DFT results

* Sc2CrPd9 [P4/mmm]: r²SCAN Bader volume averaged over Sc sites 9.8 Å³, Bader volume averaged over Cr sites 11.0 Å³, Bader volume averaged over Pd sites 17.1 Å³
* YZn [Cmcm]: r²SCAN Bader volume averaged over Y sites 19.0 Å³, Bader volume averaged over Zn sites 27.9 Å³
* Mo₃NRu₂ [P4₁32]: r²SCAN Bader volume averaged over Mo sites 13.0 Å³, Bader volume averaged over Ru sites 15.4 Å³, Bader volume averaged over N sites 8.6 Å³
* MnSbSe4 [P2/m]: r2SCAN+rVV10 Bader volume averaged over Mn sites 10.6 Å³, Bader volume averaged over Sb sites 19.0 Å³, Bader volume averaged over Se sites 28.1 Å³
* Sr3Ir2In3 [C2/m]: r²SCAN Bader volume averaged over Sr sites 21.1 Å³, Bader volume averaged over Ir sites 28.3 Å³, Bader volume averaged over In sites 35.6 Å³
* MgSc₂Zr₅ [Amm2]: r²SCAN Bader volume averaged over Sc sites 14.5 Å³, Bader volume averaged over Mg sites 8.1 Å³, Bader volume averaged over Zr sites 30.1 Å³
* Co₅Ge₃Mn [P6₃/mcm]: r²SCAN Bader volume averaged over Mn sites 10.2 Å³, Bader volume averaged over Co sites 11.2 Å³, Bader volume averaged over Ge sites 13.5 Å³
* Al₈LaPd₄ [I4/mmm]: r²SCAN Bader volume averaged over La sites 21.1 Å³, Bader volume averaged over Pd sites 24.4 Å³, Bader volume averaged over Al sites 12.0 Å³
* CsO₄Tc [Pnma]: r²SCAN Bader volume averaged over Cs sites 35.1 Å³, Bader volume averaged over Tc sites 11.3 Å³, Bader volume averaged over O sites 18.8 Å³
* EuPRbSe₄ [P2₁/m]: r2SCAN+rVV10 Bader volume averaged over Rb sites 28.7 Å³, Bader volume averaged over Eu sites 20.8 Å³, Bader volume averaged over P sites 14.4 Å³, Bader volume averaged over Se sites 35.6 Å³
* Ta₂TiW₈ [C2/m]: r²SCAN Bader volume averaged over Ti sites 9.6 Å³, Bader volume averaged over Ta sites 14.7 Å³, Bader volume averaged over W sites 17.4 Å³
* Ta2Ru5SiB2 [P4/mbm]: r²SCAN Bader volume averaged over Ta sites 12.6 Å³, Bader volume averaged over Ru sites 14.9 Å³, Bader volume averaged over Si sites 10.6 Å³, Bader volume averaged over B sites 7.1 Å³
* Au₂PtY [Cmcm]: r²SCAN Bader volume averaged over Y sites 14.8 Å³, Bader volume averaged over Pt sites 20.5 Å³, Bader volume averaged over Au sites 22.4 Å³
* BaCa4Au2 [P21/m]: r²SCAN Bader volume averaged over Ba sites 36.6 Å³, Bader volume averaged over Ca sites 22.0 Å³, Bader volume averaged over Au sites 56.3 Å³
* B₂Ba₂CaO₆ [R3̄m]: r²SCAN Bader volume averaged over Ba sites 23.2 Å³, Bader volume averaged over Ca sites 11.2 Å³, Bader volume averaged over B sites 1.6 Å³, Bader volume averaged over O sites 15.2 Å³
* Ta5NbMo4 [P4/mmm]: r²SCAN Bader volume averaged over Ta sites 16.1 Å³, Bader volume averaged over Nb sites 17.1 Å³, Bader volume averaged over Mo sites 17.9 Å³
* Ge₃S₁₄Y₆ [P3]: r²SCAN Bader volume averaged over Y sites 14.7 Å³, Bader volume averaged over Ge sites 12.9 Å³, Bader volume averaged over S sites 26.2 Å³
* CrF₄Pb [I4/mcm]: r2SCAN+U Bader volume averaged over Pb sites 20.1 Å³, Bader volume averaged over Cr sites 12.5 Å³, Bader volume averaged over F sites 14.6 Å³
* Sc4AuC2S [P-6m2]: r²SCAN Bader volume averaged over Sc sites 10.1 Å³, Bader volume averaged over Au sites 28.6 Å³, Bader volume averaged over C sites 18.1 Å³, Bader volume averaged over S sites 23.4 Å³
* CrCuGa₂Pt₄ [P4/mmm]: r²SCAN Bader volume averaged over Cr sites 9.8 Å³, Bader volume averaged over Pt sites 18.2 Å³, Bader volume averaged over Cu sites 10.3 Å³, Bader volume averaged over Ga sites 10.8 Å³
* MgPtTiZn [F4̄3m]: r²SCAN Bader volume averaged over Mg sites 5.2 Å³, Bader volume averaged over Ti sites 10.5 Å³, Bader volume averaged over Pt sites 28.9 Å³, Bader volume averaged over Zn sites 17.4 Å³
* Pt2GaAl3 [Pmc21]: r²SCAN Bader volume averaged over Pt sites 30.1 Å³, Bader volume averaged over Ga sites 14.1 Å³, Bader volume averaged over Al sites 6.3 Å³
* B₃Cd₄GdO₁₀ [Cm]: r²SCAN Bader volume averaged over Gd sites 14.7 Å³, Bader volume averaged over Cd sites 14.3 Å³, Bader volume averaged over B sites 1.6 Å³, Bader volume averaged over O sites 14.0 Å³
* Ca₄Ga₅Zn₃ [Pm]: r²SCAN Bader volume averaged over Ca sites 14.4 Å³, Bader volume averaged over Zn sites 21.7 Å³, Bader volume averaged over Ga sites 25.2 Å³